formula; case; method; remark; standard deviation over sites of the formation energy (charge -1) [eV]
an O vacancy holding one H in amorphous InGaZnO4 (cooled at 270 K/ps); Fermi level at the conduction band minimum, against ½O2 and ½H2; r2SCAN; "a learned potential made the glass; not checked against measurements; some of its traps are shallow in r2SCAN, and may ionise in a larger cell"; 0.62